Computed values

C15H15BrN2O3 [P-1] was studied in r2SCAN+rVV10, where its E_f equals -0.20 eV atom⁻¹.
Within DFT-r2SCAN, LaCu2GaSn [P4/nmm, #129] is found to have a Cu–Ga nearest-neighbor distance of 2.49 Å, a Cu–Sn nearest-neighbor distance of 2.58 Å and a La–Ga nearest-neighbor distance of 3.33 Å.
Within r2SCAN+rVV10, KCdSb [Pnma, #62] is found to have an E_f of -0.52 eV atom⁻¹.
Within DFT-r2SCAN, HfNiCuAl [P-3m1, #164] is found to have a plasma energy ħω_p of 3.72 eV, an rms electron group velocity at E_F of 4.19 ×10⁵ m/s, a ρ·λ of 16.0 ×10⁻¹⁶ Ω m², a lowest Drude plasma frequency of 2.59 eV, a maximum plasma frequency of 4.17 eV and a ρλ product along the best axis of 13.1 ×10⁻¹⁶ Ω m².
Sc8IrAu2 [C2/m] was studied in DFT-r2SCAN, where its Fermi-level density of states g(E_F) in the presence of SOC equals 0.37 per eV per atom.
Ba2RhPdIn4 [Amm2, #38] was studied in DFT-r2SCAN, where its colour parameter L* equals 75, its redness (a*) equals 3, its colour coordinate b* equals 1 and its chroma C* equals 3.
Y5In4Ga [P4/mmm, #123] was studied in DFT-r2SCAN, where its ε_1 at 633 nm equals -2.7 and its ε_2 at 633 nm equals 27.
Mg2Sc3TiS8 [R-3m, #166] was studied in DFT-r2SCAN, where its Mg–S nearest-neighbor distance equals 2.42 Å, its Ti–S nearest-neighbor distance equals 2.52 Å and its Sc–S nearest-neighbor distance equals 2.57 Å.
K2UNpS6 [P21/c] was studied in r2SCAN+rVV10, where its saturation magnetization equals 0.13 T.
SbP2 [C2/m, #12] was studied in r2SCAN+rVV10, where its ε″ (interband, 0.5 eV) equals 31, its ε″ (interband, 0.75 eV) equals 36, its ε″ (interband, 1 eV) equals 17, its ε″ (interband, 1.25 eV) equals 14, its ε″ (interband, 1.5 eV) equals 12 and its ε″ (interband, 2 eV) equals 12.
FrOsF6 [R-3] was studied in DFT-r2SCAN, where its average volume per atom equals 18.7 Å3/atom.
La3GaN [Imma, #74] was studied in r2SCAN+rVV10, where its modulus of the nitrogen nuclear quadrupole coupling e²Qq/h equals 0.045 MHz and its highest N NQR frequency equals 0.034 MHz.
SrEuTe2 [R-3m] was studied in DFT-HSE06, where its calculated band gap E_g equals 1.41 eV.
Within DFT-r2SCAN, K2WO3S [C2/m] is found to have an E_f of -2.08 eV atom⁻¹.
CsNaPtF6 [P312, #149] was studied in DFT-r2SCAN, where its conduction-band effective mass parallel to the ab plane equals 16 mₑ and its conduction-band effective mass along c equals 18 mₑ.
CsK2Ca2Cl7 [I4/mmm, #139] was studied in r2SCAN+rVV10, where its mean Bader effective charge Q_B of Cs equals 0.88 e, its mean Bader effective charge Q_B of K equals 0.89 e, its mean Bader effective charge Q_B of Ca equals 1.58 e and its mean Bader effective charge Q_B of Cl equals -0.83 e.